1. MoSTe [R3m], -1.5% biaxial strain in the (0001) plane: PBE+rVV10L energy relative to the unstrained cell 6.229 meV/atom, mean in-plane stress, positive in tension -3.122 GPa
2. 10H-SiC [No. 156], under uniaxial strain of +1% in the [0001] direction: Vashishta (force field) energy relative to the unstrained cell 1.174 meV/atom, uniaxial stress, positive in tension 3.673 GPa
3. Y6NiI10 [P-1], +1.5% uniaxial strain along [001], other dimensions held: PET-OMat-S (machine-learned potential) energy relative to the unstrained cell 0.833 meV/atom, uniaxial stress, positive in tension 0.427 GPa
4. GeSi2O6 [No. 21], -1.5% biaxial strain parallel to (001): PET-MAD-S 1.6 (machine-learned potential) energy relative to the unstrained cell 2.486 meV/atom, mean in-plane stress, positive in tension -1.812 GPa
5. CdHgBr4 [No. 115], +1.5% biaxial strain parallel to (001): LDA energy relative to the unstrained cell 0.672 meV/atom, mean in-plane stress, positive in tension 0.237 GPa
6. SrAuBi [No. 194], +0.5% biaxial strain parallel to (10-10): SevenNet-l3i5 (machine-learned potential) energy relative to the unstrained cell 0.206 meV/atom, mean in-plane stress, positive in tension 0.210 GPa
7. HfSiO4 [Cmmm], +2.4% biaxial strain in the (100) plane: PET-MAD-S 1.6 (machine-learned potential) energy relative to the unstrained cell 17.89 meV/atom, mean in-plane stress, positive in tension 11.42 GPa
8. Ba2AlTaO6 [No. 123], strained +1.8% in shear between [100] and [001]: GGA-PBE energy relative to the unstrained cell 1.569 meV/atom, shear stress 2.127 GPa
9. HfTiO4 [No. 31], +2.25% biaxial strain parallel to (001): PET-OMAD-S (machine-learned potential) energy relative to the unstrained cell 6.092 meV/atom, mean in-plane stress, positive in tension 2.371 GPa
10. Pb4SeS3 [No. 221], (001) in-plane biaxial strain of +2.4%, no out-of-plane cell relaxation: GGA-PBE energy relative to the unstrained cell 12.65 meV/atom, mean in-plane stress, positive in tension 2.847 GPa
11. Zr2Nb3C2N3 [Cm], +1.5% uniaxial strain along [100]: r²SCAN (remark: doubtful: it includes the strain energy of another functional's geometry) energy relative to the unstrained cell 0.340 meV/atom
12. α-quartz GeO2 [No. 152], (0001) in-plane biaxial strain of +2.4%, no out-of-plane cell relaxation: GGA-PBE energy relative to the unstrained cell 4.084 meV/atom, mean in-plane stress, positive in tension 1.852 GPa
13. VNbO4 [Pc], -1.6% biaxial strain in the (001) plane: CHGNet 0.3.0 (machine-learned potential) energy relative to the unstrained cell 3.798 meV/atom, mean in-plane stress, positive in tension -3.401 GPa
14. Cd2HgS3 [No. 119], +1% biaxial strain parallel to (001): GGA-PBEsol energy relative to the unstrained cell 0.650 meV/atom, mean in-plane stress, positive in tension 0.461 GPa
15. rhombohedral BaTiO3 [R3m], +3% uniaxial strain along [0001]: rigid-ion Morse (force field) (remark: doubtful) energy relative to the unstrained cell 10.67 meV/atom, uniaxial stress, positive in tension 8.819 GPa
16. HgZnSeTe [R3m], -3% uniaxial strain along [0001], other dimensions held: GGA-PBE energy relative to the unstrained cell 6.956 meV/atom, uniaxial stress, positive in tension -2.459 GPa